Calculated properties

| Formula | System | Theory | Remark | Result |
|---|---|---|---|---|
| the reaction Ru(EtCp)2* → Ru(cyclo[C(CHCH3)CHCHCHCH])(EtCp)* + H* on Al-terminated RuAl(100) precovered with 4.3 C2H5 per nm² | 1.61 nm² cell | harmonic transition-state theory on RPBE//rev-vdW-DF2 | may be too fast, as any rise to the separated fragments isn't counted; the reactant is unbound in this method, so this means little | log10 of the forward rate constant in s⁻¹ at 200 °C -9.8; log10 of the forward rate constant in s⁻¹ at 300 °C -5.9; log10 of the forward rate constant in s⁻¹ at 400 °C -3.2 |
| HCOOH* → HCO* + OH* on the Rh(211) surface with 1.7 (Cp) nm⁻² preadsorbed | supercell area of 1.78 nm² | harmonic transition-state theory on RPBE//rev-vdW-DF2 | the search may have missed a lower arrangement of the layer | log10 of the forward rate constant in s⁻¹ at 200 °C 4.7; log10 of the forward rate constant in s⁻¹ at 300 °C 6.0; log10 of the forward rate constant in s⁻¹ at 400 °C 6.9; common logarithm of the rate constant of the back reaction in s⁻¹ per site, at 300 °C and unit coverages 0.6 |
| the reaction HCOOH* → CHOH* + O* on Ir(111) precovered with 1.9 (MeCp) per nm² | 1.61 nm² cell | harmonic transition-state theory on rev-vdW-DF2 | this method missed its lab check on clean surfaces' barriers | log10 of the forward rate constant in s⁻¹ at 200 °C 4.2; log10 of the forward rate constant in s⁻¹ at 300 °C 5.6; log10 of the forward rate constant in s⁻¹ at 400 °C 6.5; common logarithm of the rate constant of the back reaction in s⁻¹ per site, at 300 °C and unit coverages 7.2 |
| the reaction SiH3N(CH3)2* → N(CH3)2* + SiH3* on Si-terminated C54-TiSi2(111) precovered with 4.4 CH3CH(CH3)O per nm² | 1.36 nm² cell | harmonic transition-state theory on RPBE//rev-vdW-DF2 | the surface itself rearranges; the layer rearranges into a lower form than its reference; an adsorbed state may be short-lived; it may split as it lands; the layer has a lower arrangement that the search missed; counts from the reactant's rearranged layer; the top may be too high, as its layer is in a higher form than the reactant's; the search may have missed a lower arrangement of the layer; may be too fast, as any rise to the separated fragments isn't counted; the reactant is unbound in this method, so this means little | log10 of the forward rate constant in s⁻¹ at 200 °C -34.3; log10 of the forward rate constant in s⁻¹ at 300 °C -26.6; log10 of the forward rate constant in s⁻¹ at 400 °C -21.3 |
| reaction Ru(CH2CHCH2)2(cod)* → Ru(CH2CHCH2)(CH2CCH2)(cod)* + H* on Ru(0001) precovered with 7.5 CO per nm² | 1.59 nm² cell, cod: 1,5-cyclooctadiene | harmonic transition-state theory on RPBE//rev-vdW-DF2 | may be too fast, as any rise to the separated fragments isn't counted; the reactant is unbound in this method, so this means little | log10 of the forward rate constant in s⁻¹ at 200 °C 10.6; log10 of the forward rate constant in s⁻¹ at 300 °C 11.1; log10 of the forward rate constant in s⁻¹ at 400 °C 11.4 |
| elementary step MoOCl3* → MoCl3* + O* on CH3-covered Mo(110) with 7.1 preadsorbed CH3 per nm² | supercell area of 1.12 nm² | harmonic transition-state theory on r2SCAN+rVV10//rev-vdW-DF2 | the same calculation in rev-vdW-DF2 missed its lab check on clean surfaces' barriers; the layer rearranges into a higher form than its reference, and a lower one may exist; the saddle has no imaginary mode on a rigid slab; may be too fast, as any rise to the separated fragments isn't counted; further bonds break past the saddle | log10 of the forward rate constant in s⁻¹ at 200 °C 6.7; log10 of the forward rate constant in s⁻¹ at 300 °C 7.7; log10 of the forward rate constant in s⁻¹ at 400 °C 8.3 |
| surface reaction Al(Me-amd)(C2H5)* ⟶ Al(C2H5)* + Me-amd* on an Al-terminated NiAl(100) slab | Me-amd: N,N'-dimethylacetamidinate | harmonic transition-state theory on rev-vdW-DF2 | this method missed its lab check on barriers | log10 of the forward rate constant in s⁻¹ at 200 °C 5.0; log10 of the forward rate constant in s⁻¹ at 300 °C 6.6; log10 of the forward rate constant in s⁻¹ at 400 °C 7.7; common logarithm of the rate constant of the back reaction in s⁻¹ per site, at 300 °C and unit coverages 4.8 |
| the reaction N(CH3)2* → CH3NCH2* + H* on Mo/Si-terminated tetragonal MoSi2(110) | - | harmonic transition-state theory on r2SCAN+rVV10//rev-vdW-DF2 | the same calculation in rev-vdW-DF2 missed its lab check on barriers | log10 of the forward rate constant in s⁻¹ at 200 °C 2.8; log10 of the forward rate constant in s⁻¹ at 300 °C 4.4; log10 of the forward rate constant in s⁻¹ at 400 °C 5.5; common logarithm of the rate constant of the back reaction in s⁻¹ per site, at 300 °C and unit coverages 0.3 |